First-principles data

| formula | space group | case | theory | remark | result |
|---|---|---|---|---|---|
| hydroxylated (1̄11) surface of monoclinic HfO₂ with 2.3 terminal OH/nm² and 2.3 bridging OH/nm² | - | band of the bend of CH bonded to two C and Ru (mixed with the C-C stretch of CH bonded to two C and Ru; the 3rd highest in wavenumber of 6 such; 2 modes per cell) at the reacting site after the step O-H* + RuCp2 → O-Ru(C5H5)* + CpH, simulation cell of 1.3 nm² | rev-vdW-DF2 | not checked against measurements; the product may have lower forms | IR intensity per cell with the field normal to the surface 0.0 km/mol |
| bare W(110) | - | band of the wag of CH2 bonded to C and Ru (2 modes per cell) at the reacting site after the step Ru(dmbd)(CO)3 → Ru(dmbd)(CO)2* + CO* (dmbd = 2,3-dimethylbutadiene), 1.1 nm² cell | DFT-PBEsol | not checked against measurements; the product may have lower forms | IR intensity per cell with the field normal to the surface 0.1 km/mol |
| tetragonal barium titanate | P4mm, tetragonal | Mn_Ba center, growth conditions chosen to minimise the dopant's formation energy, chemical potentials of -1.56 eV (Mn) and -4.28 eV (Ba) referenced to the elements | r²SCAN with HSE06 band edges | the perfect host is probably unstable at 0 K; not converged with the cell's size; not checked against measurements | defect formation energy of the +2 charge state for E_F at the valence band edge -1.61 eV |
| OH on the fluorinated (111) surface of bixbyite In₂O₃ carrying 10.1 F atoms per nm² | - | associative (non-dissociative) adsorption at 0.56 nm⁻² | r²SCAN+rVV10 | not checked against measurements; one of several forms of this termination; a bond of the surface opens | E_ads (negative for stable adsorption) -1.22 eV |
| reaction (Cp)* → CHCHCHCHCH* on Al-terminated Ni2Al3(10-11) | - | - | RPBE//rev-vdW-DF2 | - | activation barrier relative to the adsorbed reactant 1.69 eV |
| α-Al2O3 | R-3c | interstitial Ag, in its lowest form at each charge | DD-r²SCAN | not checked against measurements | relaxation volume in charge state +2 with the Fermi level at the valence band maximum 18.5 Å³; relaxation volume of the defect with charge +2, electron chemical potential at the CBM 34.6 Å³ |
| monoclinic arsenic triselenide (As₂Se₃) | C2/m, monoclinic | Bi_As center, Wyckoff position 4i, 3-fold coordinated by Se, average bond length 2.47 Å | DD-RSH-CAM | this method missed its lab check | sole stable charge state 0.00 e |
| rutile titanium dioxide | P4₂/mnm, tetragonal | Ga_Ti–Al_Ti complex, charge -1, spin 1/2, about C1 symmetry, nucleus: O with 1 Al at 1.96 Å, 1 Ga at 2.06 Å and 1 Ti at 2.19 Å, with the most spin | DD-PBE0 on HSE06 geometries | this charge is never the stable one | ¹⁷O Fermi contact term -42.9 MHz; anisotropic ¹⁷O hyperfine coupling constant b (A∥ = a + 2b) -123 MHz; C_Q(¹⁷O) -12.7 MHz; spin density integrated over the atom's Voronoi cell 0.823 electrons |
| gas-phase oxidative addition MoHCp(CO)2 + H2 → MoH3Cp(CO)2 | - | - | CCSD(T)//ωB97X-D3(BJ) | the same calculation in ωB97M-V missed its lab check on transition metals' reaction enthalpies | heat of reaction ΔH at 298 K -114.3 kJ mol⁻¹ |
| splitting of surface-bound MoCl₄ into adsorbed MoCl₃ and one chlorine adatom on the silicon-terminated (110) face of Mo₃Si precovered with 5.9 iodine atoms per square nanometer | - | A = 1.35 nm² | harmonic transition-state theory on optB88-vdW//rev-vdW-DF2 | the same calculation in rev-vdW-DF2 missed its lab check on clean surfaces' barriers; may be too fast, as any rise to the separated fragments isn't counted | log10(k_1/s⁻¹), forward step, T = 200 °C 1.9; log10(k_1/s⁻¹), forward step, T = 300 °C 3.5; log10(k_1/s⁻¹), forward step, T = 400 °C 4.7; log10(reaction probability per collision from the gas) at 300 °C, site blocking by the layer ignored -9.3 |
| sodium- and gallium-codoped wurtzite ZnO, with 16.7% and 16.7% of cation sites occupied, respectively | - | unstressed, one Zn₃₂Na₈Ga₈O₄₈ SQS, +P to −P along the lowest unconstrained path located, 48 f.u. switched | r²SCAN+rVV10 | not checked against measurements | activation barrier for ferroelectric switching 46.2 meV per formula unit |
| OH- and H-passivated Si(100)-2×1 (one of each per dimer, OH lining one side of the row and H the other) | - | intact adsorbed SiH2, θ = 0.85 nm⁻² | r²SCAN on r²SCAN+rVV10 geometries | the surface is metastable, as it has a lower form; at best metastable, as a reacted form is lower | adsorbate-induced vacuum level shift relative to the adsorbate-free surface 0.53 eV |
| reaction NbF₅(py)(g) + e⁻ → NbF₅⁻(g) + C5H5N(g) | - | py: pyridine | ωB97M-V//ωB97X-D3(BJ) | not checked against measurements | thermodynamic energy threshold E_thr at 0 K -0.64 eV |
| amorphous In-Zn oxide (In:Zn = 1:3) | - | Zn atom (bonded to 4 O; 3.71 Å from the defect) at an O vacancy holding one H (charge +1; as H on metal; the missing O was bonded to 4 Zn; nearest metals Zn at 1.9 Å, Zn at 2.0 Å, Zn at 2.1 Å, Zn at 2.7 Å and Zn at 3.4 Å) | LAK on r²SCAN geometries | such values missed their lab check; a learned potential made the glass | ⁶⁷Zn NQCC (C_Q) -24.2 MHz |
| reaction MoBr4(g) + 3 SiH4(g) → MoSi2(s) + SiBr4(g) + 6 H2(g) | - | - | RPBE//rev-vdW-DF2 | this method missed its lab check, putting depositions too far uphill | electronic contribution to the reaction energy -2.99 eV; reaction free energy ΔG(T = 200 °C, p_i = 1 bar for each gas) -4.31 eV; reaction free energy ΔG(T = 300 °C, p_i = 1 bar for each gas) -4.54 eV; reaction free energy ΔG(T = 400 °C, p_i = 1 bar for each gas) -4.80 eV |
| amorphous In-Ga-Zn oxide (In:Ga:Zn = 5:1:6) | - | O atom (bonded to 4 In; to 3 In and 1 Zn without the defect; 3.39 Å from the defect) at an O vacancy with one H 2.5 Å away (charge -1; as H on metal; the missing O was bonded to 2 In and 2 Zn; the metals nearest to the vacant site are In at 1.6 Å, In at 1.9 Å, In at 2.5 Å, Zn at 2.5 Å and Zn at 2.8 Å) | LAK on r²SCAN geometries | such values missed their lab check; a learned potential made the glass; it may ionize in a larger cell; metals trap two of the electrons, and in HSE06 such forms are almost never as stable as charge +1; includes a lasting rearrangement of the glass | ¹⁷O NMR quadrupolar coupling parameter C_Q -2.38 MHz |
| cubic beryllium telluride (BeTe) | F4̄3m, cubic | (100) cleavage, split across an interplanar gap of 1.42 Å, exposing beryllium on one face and tellurium on the opposite face | r²SCAN+rVV10 on r²SCAN geometries | not checked against measurements; may depend on the slab's thickness | rigid W_sep (both faces together, unrelaxed) 3.88 J m⁻² |
| perovskite-type BaZrO₃ in which aluminum replaces 1 of the zirconium atoms and fluorine replaces 1 of the oxygen atoms in 8 formula units | - | most favorable arrangement found, cell and ions relaxed, space group P4, pseudo-cubic axes with a ≤ b ≤ c, monodomain fixed-strain response at 0 K | DFT (LDA) | the same calculation in r2SCAN+rVV10 missed its lab check; its symmetry isn't settled | mean static relative permittivity 41.5; zero-frequency relative permittivity along a 40.1; total (electronic + ionic) dielectric constant along b 40.1; static dielectric constant along c 44.3 |
| second intermediate in the aqueous cleavage of the Si-Si bond of SiF2-Si on an edge of a ten-atom cage cut from silicon and capped with H, as on a (100) face (a cluster model of silicon) by OH⁻ with N(CH3)4⁺ | - | 3 further explicit waters, etchant at 1 mol/L, its parts already together, associative path; at this point: with the bond broken and a new group on the center | B3LYP-D4/C-PCM | - | r(Si–Si_leaving) 4.219 angstrom; d(Si–O) of the new bond 1.622 angstrom; angle between the newly formed bond and the leaving-group bond 40 degrees |
| amorphous indium-zinc oxide (1:5 In:Zn) | - | In atom (bonded to 4 O and 1 H; to 4 O without the defect; 1.87 Å from the defect) at an O vacancy holding one H (charge -1; as H on metal; the missing O was bonded to 2 In and 1 Zn; nearest metals In at 1.7 Å, Zn at 1.8 Å, In at 2.6 Å, Zn at 2.8 Å and In at 3.0 Å) | HSE06 on r²SCAN geometries | such values missed their lab check, which had only other elements; a learned potential made the glass; it may ionize in a larger cell; metals trap two of the electrons, and in HSE06 such forms are almost never as stable as charge +1 | quadrupole coupling constant C_Q of ¹¹⁵In 193 MHz |
| amorphous Ga-Zn oxide (Ga:Zn = 1:5) | - | O atom (bonded to 4 Zn; 2.53 Å from the defect) at an O vacancy holding two H (charge 0; as two H on metals; the missing O was bonded to 4 Zn; nearest metals Zn at 1.6 Å, Zn at 2.1 Å, Zn at 2.1 Å, Zn at 2.7 Å and Zn at 3.5 Å) | DFT-r2SCAN | not checked against measurements; a learned potential made the glass; includes a lasting rearrangement of the glass; with the core hole its sign may differ | initial-state O 1s core-level binding energy shift relative to the O average in the defect-free film 0.13 eV; initial-state contribution to the O 1s binding energy shift, referenced to the same atom with no defect present -0.14 eV |
| a free-standing (001) film of 6 cation layers cut from antipolar orthorhombic (Pbca) HfO2 | - | indexed on a 10.0 × 5.2 × 5.0 Å cell, bare, doped with 2 Y for Hf and 1 O vacancy per 52 Å² cell, dopants in the outermost cation layer | one-shot HSE06 on r²SCAN+rVV10 orbitals and geometries | the same calculation in r2SCAN+rVV10 missed its lab check; includes a rearrangement of a face with the dopants in the middle | energy change on moving Y from the middle of the film to this layer (negative if favorable) -0.557 eV per Y |
| monoclinic ZrO2 | P21/c | Ni on Zr's site, charge -2, spin 1, about C1 symmetry, nucleus: Ni with 5 O at 1.98 to 2.27 Å, part of the defect and with the most spin | r²SCAN on HSE06 geometries | transition-metal guests' couplings missed their lab check; much of the isotropic part may be the PAW potential's error; the orbital term is left out, and may be large | ⁶¹Ni isotropic hyperfine coupling constant a_iso 62.8 MHz |
| hexagonal osmium (Os) | P6₃/mmc, hexagonal | Hf impurity | optB86b-vdW on r²SCAN geometries | the same calculation in r2SCAN missed its lab check on differences between solutes | equilibrium activation enthalpy of vacancy-assisted diffusion, with its most stable site as the zero of energy 5.98 eV |
| aqueous-phase hydrolysis of the Sc-N linkage by H₃O⁺ in the ScF₂(H₂O)-NHSc(OH)₂(H₂O) cluster representing ScN | - | microsolvated by 3 additional H2O, c(etchant) = 1 mol/L, bond hydrolysis | r²SCAN-D4/SMD//B3LYP-D4 | this method missed its lab check; includes the metal's uptake of water; the metal may hold too few waters; forms with a further bridge, which can be much lower, were left out | Gibbs free energy of the reactant complex relative to the separated reactants at 25 °C -122.6 kJ mol⁻¹; TS ΔG relative to infinitely separated reactants, Sc-N cleavage and H transfer, 25 °C -75.7 kJ mol⁻¹; Gibbs energy ΔG of the post-reactive complex relative to the reactants at infinite separation (25 °C) -173.4 kJ mol⁻¹ |
| amorphous indium-gallium oxide (2:1 In:Ga) | - | O atom (neighbours In at 2.07 Å (which has 5 O), In at 2.07 Å (5 O), In at 2.09 Å (6 O)), pristine structure from quench run 6 | DFT-r2SCAN | not checked against measurements; a learned potential made the glass | initial-state O 1s core-level binding energy shift relative to the O average in the defect-free film -0.44 eV |
| ZB gallium arsenide | - | V_As–C_As complex, total spin moment of 1 μB in the -1 charge state and 0 μB in the -2 charge state | DFT-r2SCAN | one charge is never the lowest (negative U); the pair isn't bound at some charges | generalised configuration coordinate offset ΔQ between the -1 and -2 charge states 9.73 amu^½ Å; maximum atomic displacement between charge states -1 and -2 0.70 angstrom |
| InGaZnO₄ in a low-density amorphous state at 5.24 g/cm³ | - | O atom (neighbours Zn at 1.93 Å (which has 4 O), Zn at 1.95 Å (4 O), In at 2.10 Å (5 O), Zn at 2.31 Å (4 O)), melt-quench model no. 8, without defects, 1 eV smearing, energy calibration from the experimental ZnO peak position | LAK with a full core hole on r²SCAN geometries | such values missed their lab check; a learned potential made the glass | O K-edge XANES onset energy at σ = 0.25 Mb 531.63 eV; intensity-weighted mean energy of the O K-edge absorption (528–548 eV) 538.31 eV; O K-edge XAS peak position (1st of 4 peaks) 534.1 eV; position of the 2nd of 4 oxygen K-edge absorption peaks 536.7 eV; photon energy at the 3rd of 4 O K-edge absorption maxima 539.6 eV; location of the 4th of 4 maxima in the O K-edge absorption cross-section 542.8 eV |
| rutile MgF2 | P42/mnm | Br on F's site | DD-RSH-CAM | the carriers may be the host's own; a charge may not be stable; a further charge may be stable | highest stable charge state 5 e |
| β-phase Si₃N₄ (0001) surface with areal densities of 6.0 NH₂/nm² and 6.0 NH/nm² | - | band of the antisymmetric Hf-N stretch of N bonded to two C and Hf (mixed with the rock of CH3 bonded to N; one mode per cell) at the reacting site after the step N-H* + Hf(NMe2)4 → N-Hf(NMe2)3* + HNMe2, simulation cell of 1.5 nm² | DFT-PBEsol | the product may have lower forms | mean bond length ⟨r⟩ of the stretching bonds 2.070 angstrom |
| adsorbate-free Si(001)-(2×1) strained biaxially by −1.5% in the surface plane | - | neutral Ga atom on Si's site, surface supercell of 2.29 nm² | HSE06-D3(BJ)//r²SCAN+rVV10 | r2SCAN+rVV10 missed its lab check; includes a rearrangement of the surface; its electronic state is in doubt; may include the trapping of the dopant's carrier | segregation energy from layer 9 to layer 2, negative if favorable -0.71 eV |
| interstitial B at the coincidence interface of Al-terminated θ-CuAl2(001) with Ti(0001) | - | energetically preferred site, coverage of one solute per 1.08 nm², surface cells matched 3:15, misorientation 15°, Ti in-plane strains 0.1% and -3.6% | DFT-r2SCAN | an idealized interface, with no sites tried inside the Ti; the partner has distorted; the host has moments that may be an artifact; the interface was relaxed in a higher electronic state | minimum B-Al distance from the solute 2.24 angstrom; minimum B-Ti distance from the solute 2.25 angstrom; Voronoi cell volume of the B solute 11.0 Å³ |